Computed values

Calculations on an O atom (neighbours Ga at 1.91 Å (which has 3 O), Zn at 1.95 Å (3 O), Zn at 1.97 Å (4 O), In at 2.35 Å (5 O); 2.85 Å from the defect) at an O vacancy (charge +1; the missing O was bonded to 1 In, 2 Ga and 1 Zn; nearest metals Ga at 1.9 Å, Ga at 2.1 Å, In at 2.3 Å, Zn at 2.5 Å and Ga at 2.9 Å) in amorphous InGaZnO4 of low density (4.75 g/cm³) with HSE06 on r²SCAN geometries (remark: a learned potential made the glass; this form is never the stable one in HSE06) yield a s-orbital spin population in the atom's PAW sphere of 0.011 electrons and a p-electron spin moment of the atom within its PAW sphere of 0.035 electrons.
With r2SCAN meta-GGA, we obtain for an H atom (neighbours In at 1.77 Å (which has 4 O), In at 1.91 Å (5 O); nearest O at 2.34 and 2.67 Å) at an O vacancy holding one H (charge 0; as H on metal; the missing O was bonded to 3 In and 1 Ga; nearest metals In at 1.6 Å, Ga at 2.2 Å, In at 2.3 Å, In at 3.3 Å and Ga at 3.6 Å) in amorphous In-Ga mixed oxide with a molar In-to-Ga ratio of 1:1 (remark: a learned potential made the glass; this form is never the stable one in HSE06) a s-orbital spin population in the atom's PAW sphere of 0.004 electrons.
With HSE06 on r²SCAN geometries, we obtain for an O atom (neighbours Ga at 1.83 Å (which has 3 O), Ga at 1.85 Å (4 O), Zn at 2.04 Å (4 O); 3.05 Å from the defect) at an O vacancy holding one H (charge 0; as H on metal; the missing O was bonded to 2 Ga and 1 Zn; nearest metals Ga at 1.8 Å, Ga at 2.0 Å, Zn at 2.4 Å, Ga at 3.6 Å and Ga at 3.7 Å) in amorphous Ga-Zn mixed oxide with a molar Ga-to-Zn ratio of 1:1 (remark: a learned potential made the glass; this form is never the stable one in HSE06) a s-orbital spin population in the atom's PAW sphere of 0.004 electrons and a p-electron spin moment of the atom within its PAW sphere of 0.044 electrons.
Calculations on a Ga atom (neighbours O at 1.78, 1.78 and 1.86 Å; nearest metal Zn at 3.03 Å; 1.82 Å from the defect) with the most spin in its sphere at an O vacancy (charge +1; the missing O was bonded to 1 Ga and 3 Zn; nearest metals Ga at 1.8 Å, Zn at 1.9 Å, Zn at 2.1 Å, Zn at 2.6 Å and Zn at 3.3 Å) in non-crystalline In–Ga–Zn oxide with [In]:[Ga]:[Zn] = 1:3:6 with LAK on r²SCAN geometries (remark: a learned potential made the glass; this form is never the stable one in HSE06) yield a s-orbital spin population in the atom's PAW sphere of 0.029 electrons, a p-electron spin moment of the atom within its PAW sphere of 0.052 electrons and a l = 2 spin population in the atom's PAW augmentation sphere of 0.016 electrons.